Simulation summary

Ag-for-Ti substitution at the (011) twin interface in TiSi2 with the C54 structure, Γ = 1/1.13 atoms/nm², orthorhombic axes labelled so that a < b < c by DFT-PBEsol (remark: not checked against measurements) → E_seg at the most stable segregation site, relative to a substitutional site in bulk TiSi2 (negative if bound) -0.47 eV